With MACE-MPA-0 (machine-learned potential), we obtain for Zr2Ni3Cu3 (R32) a bulk modulus of 147 GPa. Calculations on Ti3Cu5 (P4/mmm) with EAM (force field) (remark: doubtful: it relaxed to a cell whose proportions differ from the given one's by over 8%) yield a volume of 14.1 Å³ per atom. With WC, we obtain for Sc4AsSe3 (Cmmm) a density of states within about 0.2 eV of the Fermi level of 0.504 states/eV per atom. With DFT (PBEsol), we obtain for Ca2FeN2 (C2/m) (remark: not the ground state) a bulk modulus of 87 GPa. With LAK, we obtain for Mg2SiO4 (P-3m1) (-2.25% uniaxial strain parallel to [1-100]) a computed smallest direct gap of 5.860 eV. Experimentally, unstrained Mg2SiO4 (forsterite, Pnma) has a band gap of 8.8 eV (298 K, approximate value). Calculations on H8Mn3P2O12 (P2_1/c) with DFT (r2SCAN) (remark: not the ground state) yield a lowest optical phonon at the zone centre (negative if imaginary) of 71.91 cm⁻¹. With HSE06+D3(BJ), we obtain for NbMoS4 (R3m) a density of states within about 0.2 eV of the Fermi level of 0.328 states/eV per atom. Calculations on W4Mo3 (I4/mmm) with PBEsol+DMFT yield a largest lasting moment of a d shell in the paramagnet of 0.048 μB, a largest instantaneous moment of a d shell of 1.732 μB and a mass enhancement of the quasiparticles of 1.044. Calculations on Cd5Zn2Te7 (R3m) with DFT-LDA (remark: doubtful: it includes the strain energy of another functional's geometry) yield a formation energy of -0.33 eV per atom. With DFT (r2SCAN), we obtain for NbSn3S5Se3 (Cm) (at a pressure of 1 GPa) a longest distance from Nb to its first shell of neighbours of 2.774 Å and a change in volume of -2.424 %. With DD-r2SCANH, we obtain for Ti2FePdBi2 (I-42d) (at a pressure of 2.5 GPa) a computed band gap of 0.90 eV. Calculations on NaInHfF6 (P312) with DFT (PBEsol) yield a hole mass (harmonic mean over directions) of 1.607 m_e. Calculations on V3WCN2 (Imm2) (-2.4% biaxial strain in the (010) plane) with PBEsol+DMFT yield a largest lasting moment of a d shell in the paramagnet of 0.212 μB, a largest instantaneous moment of a d shell of 1.772 μB and a mass enhancement of the quasiparticles of 1.277. With DFT (r2SCAN), we obtain for MgBe2S3 (Cc) a formation energy of -1.32 eV per atom. With hybrid DFT (HSE06), we obtain for WCuAl (Imma) a volume of 13.4 Å³ per atom. Calculations on Hf3SnSe7Te (P3m1) (+1.6% biaxial strain in the (0001) plane) with rev-vdW-DF2 yield an energy relative to the unstrained cell of 4.620 meV/atom and a mean in-plane stress, positive in tension of 1.857 GPa. With PET-OMAD-S (machine-learned potential), we obtain for Mo3Ag (Pm-3n) a volume of 15.4 Å³ per atom. With PBEsol+DMFT, we obtain for Heusler MnCo2Ge ((001) in-plane biaxial strain of +3%, no out-of-plane cell relaxation) a largest lasting moment of a d shell in the paramagnet of 3.473 μB and a largest instantaneous moment of a d shell of 3.642 μB. Calculations on B1 CaO with DFT (r2SCAN) yield a lattice constant a of 4.809 Å, a density of 3.349 g/cm³ and a mean distance to the nearest neighbour of 2.405 Å. When it is measured, a = 4.811 Å (fcc, 298 K) and the density is 3.35 g/cm³ (theoretical density). Calculations on Ta5W3 (P4/mmm) (uniaxially strained by -2.4% along [001], zero transverse strain) with DFT (PBEsol) yield a density of states within about 0.2 eV of the Fermi level of 0.842 states/eV per atom, an energy relative to the unstrained cell of 11.15 meV/atom and a uniaxial stress, positive in tension of -9.054 GPa. Calculations on Ni8AuInSn2 (P3m1) (at 8 GPa) with hybrid DFT (HSE06) yield a density of states within about 0.4 eV of the Fermi level of 0.413 states/eV per atom. With rVV10, we obtain for SbBSe (R-3m) a volume of 19.8 Å³ per atom. With DFT (PBEsol), we obtain for Ag2PtF6 (P-3m1) a lowest optical phonon at the zone centre (negative if imaginary) of -111.2 cm⁻¹, a mean electronic relative permittivity of 4.409 and a long-wavelength refractive index (mean over directions) of 2.100. Calculations on RbKAuP (P2_1/m) with DFT-LDA yield a mean electron effective mass of 0.32 electron masses.